monoclinic hafnium(IV) oxide in P21/c, N–H complex (N_O–H_i) / PBE0 (remark: the host may rearrange around N_O–H_i(+6); N_O–H_i(+6) may not be converged; N_O(+5) may not be converged) / binding energy (positive if they attract) (N_O(+5) + H_i(+1) → N_O–H_i(+6)) -0.85 eV
Cu2In2Se3S in C2, (001) face, terminated by Cu over Se and, on the other side, terminated by Se over In / r2SCAN / mean surface energy 0.45 J/m² / mean tensile surface stress averaged over directions 0.0 N/m
BaCuSF in P4/nmm, S vacancy / r²SCAN with HSE06 band edges (remark: further charges may be stable) / transition level above valence band (+2/0) 0.79 eV / transition level below conduction band (+2/0) 1.98 eV
cotunnite-type plumbous bromide, (101) face, terminated by Br over Pb / r²SCAN+rVV10 / surface energy 0.28 J/m²